DFT results

Task: estimate the ωB97M-V/SMD//B3LYP-D4 result for aqueous silicon–hydrogen bond oxidation in the Si(GeH3)2(OH)–H cluster model of SiGe with HO2⁻ as the oxidizing agent (stepwise oxidative pathway, 1 M etchant, 3 added explicit waters) (remark: this method missed its lab check; the change with temperature is unreliable; probably too high, as this functional overestimates saddles with a long O-O bond).
Answer: Gibbs energy of activation at 80 °C taken as the largest increase from the reactants or any preceding minimum 71.6 kJ/mol and common logarithm of the transition-state theory (TST) rate per bond per second in 1 molar etchant at 80 °C 2.3

Task: estimate the ωB97M-V/SMD//B3LYP-D4 result for the aqueous cleavage of the Sn-O bond of Sn(CH3)(OH)2-OSn(OH)2CH3 (a cluster model of a tin-oxo resist) by HF with H3O⁺ (extra explicit H2O: 3, etchant: 1 mol/L, preassociated, pathway: metal binds incoming ligand first) (remark: this method missed its lab check; the change with temperature is unreliable; the metal has fewer neighbors than in many solids, so may react far more easily than its film; the metal may hold too few waters; ωB97M-V's barriers on metals are below measured ones; forms with a further bridge, which can be much lower, were left out).
Answer: Gibbs energy of activation at 80 °C taken as the largest increase from the reactants or any preceding minimum 45.9 kJ/mol and log10 of the pseudo-first-order Eyring rate constant per bond in s⁻¹ at 80 °C and 1 mol/L preassociated etchant 6.1

Task: estimate the ωB97M-V/SMD//B3LYP-D4 result for the Si–H bond-breaking reaction of silicon with HF in aqueous media (cluster model: Si(SiH3)2(OH)–H) (plus 3 explicit H2O, etchant conc. 1 M, proceeding associatively) (remark: this method missed its lab check; the change with temperature is unreliable).
Answer: Gibbs energy of activation at 80 °C taken as the largest increase from the reactants or any preceding minimum 74.9 kJ/mol and common logarithm of the transition-state theory (TST) rate per bond per second in 1 molar etchant at 80 °C 1.8

Q: What does ωB97M-V/SMD//B3LYP-D4 give for water attack on cluster-modeled Al2O3 (AlF2(H2O)-OAl(OH)2(H2O)) with Al-O bond rupture in aqueous solution (hydrolysis pathway, in pure water, 3 extra water molecules treated explicitly) (remark: this method missed its lab check; the change with temperature is unreliable; the metal has fewer neighbors than in many solids, so may react far more easily than its film; the metal may hold too few waters; ωB97M-V's barriers on metals are below measured ones; forms with a further bridge, which can be much lower, were left out)?
A: The Gibbs energy of activation at 80 °C taken as the largest increase from the reactants or any preceding minimum is 51.2 kJ/mol, the log10 k (Eyring, per bond, k in s⁻¹, 80 °C, pure water) is 5.3, the Gibbs energy of activation at 160 °C taken as the largest increase from the reactants or any preceding minimum is 53.2 kJ/mol and the log10 k (Eyring, per bond, k in s⁻¹, 160 °C, pure water) is 6.5.

Task: estimate the ωB97M-V/SMD//B3LYP-D4 result for the aqueous cleavage of the Si-N bond of SiH-NH at a corner of the cage Si4(NH)6, whose other corners bear H (a cluster model of silicon nitride) by OH⁻ (3 further explicit waters, etchant at 1 mol/L, associative path) (remark: this method missed its lab check; the change with temperature is unreliable; ωB97M-V's Si-N barriers are far below those from measured etch rates).
Answer: Gibbs energy of activation at 80 °C taken as the largest increase from the reactants or any preceding minimum 56.6 kJ/mol and common logarithm of the transition-state theory (TST) rate per bond per second in 1 molar etchant at 80 °C 4.5

Q: What does ωB97M-V/SMD//B3LYP-D4 give for the aqueous cleavage of the Si-F bond of Si(OSiH3)3-F (a cluster model of fluorinated SiO2) by water (helped by F⁻) (plus 3 explicit H2O, etchant conc. 1 M, proceeding associatively) (remark: this method missed its lab check; the change with temperature is unreliable)?
A: The ΔG‡(80 °C, largest rise from reactants or any earlier minimum, incl. off-path) is 64.8 kJ/mol and the common logarithm of the transition-state theory (TST) rate per bond per second in 1 molar etchant at 80 °C is 3.3.

Q: What does ωB97M-V/SMD//B3LYP-D4 give for HF-induced splitting of SiH3-SnH3 (SiGeSn model cluster) at its Si–Sn bond under aqueous conditions (plus 3 explicit H2O, etchant conc. 1 M, proceeding associatively) (remark: this method missed its lab check; the change with temperature is unreliable; rough, as its top isn't a saddle)?
A: The Gibbs energy of activation at 80 °C taken as the largest increase from the reactants or any preceding minimum is 85.1 kJ/mol and the common logarithm of the transition-state theory (TST) rate per bond per second in 1 molar etchant at 80 °C is 0.3.

Q: What does ωB97M-V/SMD//B3LYP-D4 give for hydrolysis of the Si–N bond in the silicon nitride cluster model Si(NH2)2F-N(SiH3)2 by water in aqueous solution (pure water, 3 explicit water molecules added, via the associative pathway) (remark: this method missed its lab check; the change with temperature is unreliable; probably overstates the barrier, as another protonated group would leave first; ωB97M-V's Si-N barriers are far below those from measured etch rates)?
A: The Gibbs energy of activation at 80 °C taken as the largest increase from the reactants or any preceding minimum is 79.6 kJ/mol, the log10 k (Eyring, per bond, k in s⁻¹, 80 °C, pure water) is 1.1, the Gibbs energy of activation at 160 °C taken as the largest increase from the reactants or any preceding minimum is 98.1 kJ/mol and the log10 k (Eyring, per bond, k in s⁻¹, 160 °C, pure water) is 1.1.

Task: estimate the ωB97M-V/SMD//B3LYP-D4 result for Si–C bond cleavage by aqueous F⁻ in the low-k organosilicate cluster model Si(CH3)3-CH3 (direct reaction in 1 M etchant without forming an adduct, 3 extra explicit solvent waters) (remark: this method missed its lab check; the change with temperature is unreliable; B3LYP-D4 and ωB97M-V disagree, so the saddle may be misplaced).
Answer: Gibbs energy of activation at 80 °C taken as the largest increase from the reactants or any preceding minimum 204.5 kJ/mol and common logarithm of the transition-state theory (TST) rate per bond per second in 1 molar etchant at 80 °C -17.4

Q: What does ωB97M-V/SMD//B3LYP-D4 give for the wet-etch step in which aqueous HF2⁻ breaks the Si-O bond of the SiO2 cluster model Si(OH)3-OSiF3 (plus 3 explicit H2O, etchant conc. 1 M, proceeding associatively) (remark: this method missed its lab check; the change with temperature is unreliable)?
A: The Gibbs energy of activation at 80 °C taken as the largest increase from the reactants or any preceding minimum is 39.5 kJ/mol and the common logarithm of the transition-state theory (TST) rate per bond per second in 1 molar etchant at 80 °C is 7.0.

Task: estimate the ωB97M-V/SMD//B3LYP-D4 result for the aqueous cleavage of the Si-O bond of SiF3-OSiH3 (a cluster model of SiO2) by water (helped by H2PO4⁻) (3 further explicit waters, etchant at 1 mol/L, associative path) (remark: this method missed its lab check; the change with temperature is unreliable).
Answer: ΔG‡(80 °C, largest rise from reactants or any earlier minimum, incl. off-path) 50.9 kJ/mol, common logarithm of the transition-state theory (TST) rate per bond per second in 1 molar etchant at 80 °C 5.3, ΔG‡(160 °C, largest rise from reactants or any earlier minimum, incl. off-path) 58.1 kJ/mol and common logarithm of the transition-state theory (TST) rate per bond per second in 1 molar etchant at 160 °C 6.0

Q: What does ωB97M-V/SMD//B3LYP-D4 give for the aqueous-phase hydrolysis of the Sn-O linkage by H3O⁺ in the Sn(OH)3-OSn(OH)3 cluster representing SnO2 (6 additional explicit water molecules, 1 M etchant, hydrolysis) (remark: this method missed its lab check; the change with temperature is unreliable; the metal has fewer neighbors than in many solids, so may react far more easily than its film; the metal may hold too few waters; ωB97M-V's barriers on metals are below measured ones; forms with a further bridge, which can be much lower, were left out)?
A: The Gibbs energy of activation at 80 °C taken as the largest increase from the reactants or any preceding minimum is 42.7 kJ/mol, the common logarithm of the transition-state theory (TST) rate per bond per second in 1 molar etchant at 80 °C is 6.5, the Gibbs energy of activation at 160 °C taken as the largest increase from the reactants or any preceding minimum is 43.0 kJ/mol and the common logarithm of the transition-state theory (TST) rate per bond per second in 1 molar etchant at 160 °C is 7.8.